Computed values

Compound & Symmetry & Case & Method & Result \\
\hline
B-V2O5 & C2/c & +4.5% biaxial strain in the (010) plane, other dimensions held & PET-OMat-S (machine-learned potential) & ΔE vs. the undeformed cell 35.86 meV/atom; average in-plane stress (tensile positive) 10.63 GPa \\
cubic HgTe & F4̄3m & under biaxial strain of +1% in the (110) plane & PET-OMat-S (machine-learned potential) & ΔE vs. the undeformed cell 1.744 meV/atom; average in-plane stress (tensile positive) 0.717 GPa \\
SrLi₂GeS₂Se₂ & C2 & under biaxial strain of -1% in the (001) plane & r²SCAN & ΔE vs. the undeformed cell 1.252 meV/atom; average in-plane stress (tensile positive) -0.900 GPa \\
La₂Mn₂O₃Te₂ & I4/mmm & under biaxial strain of -0.8% in the (100) plane & PBEsol & ΔE vs. the undeformed cell 0.924 meV/atom; average in-plane stress (tensile positive) -1.030 GPa \\
CaZn₃SeTe₃ & R3m & under biaxial strain of +1.6% in the (0001) plane & PBEsol & ΔE vs. the undeformed cell 3.742 meV/atom; average in-plane stress (tensile positive) 1.242 GPa \\
Ag₂GaBSSe₃ & P1 & under biaxial strain of -1% in the (001) plane & r²SCAN & ΔE vs. the undeformed cell 0.894 meV/atom; average in-plane stress (tensile positive) -0.696 GPa \\
CaMg₂Sb₂ & P3̄m1 & uniaxial ε_[112̄0] = +1.5%, ε⊥ = 0 & PET-OMat-S (machine-learned potential) & ΔE vs. the undeformed cell 1.517 meV/atom; uniaxial stress (tension positive) 1.114 GPa \\
In4Sb3P & Cm & +2% uniaxial strain along [001] & PBEsol & ΔE vs. the undeformed cell 2.255 meV/atom; uniaxial stress (tension positive) 1.173 GPa \\